DFT results

transition-state theory on r2SCAN+rVV10 (no better than guessing on published processes) gives the initial uptake of bis(acetylacetonato)dioxomolybdenum after the inhibitor bis(dimethylamino)dimethylsilane (100 Pa; a full layer wherever it stays) on bare Mo(110) vs. amorphous Si$_3$N$_4$, NH$_2$ and NH densities 4.3 and 4.3 nm⁻² (p$_{precursor}$ = 10 Pa) (remark: this method missed its lab check on sticking probabilities; first steps on ideal surfaces, not a film's selectivity; one patch of a glass that a learned potential made; the slab has a lower form; this approach missed its lab check on selectivity; uptake on Mo(110) may be too high; uptake on Si3N4 may be too low) a log10[uptake rate on Mo(110) / uptake rate on Si$_3$N$_4$] at 150 °C of -4.3, a log10[uptake rate on Mo(110) / uptake rate on Si$_3$N$_4$] at 250 °C of -4.0 and a log10[uptake rate on Mo(110) / uptake rate on Si$_3$N$_4$] at 350 °C of -3.7.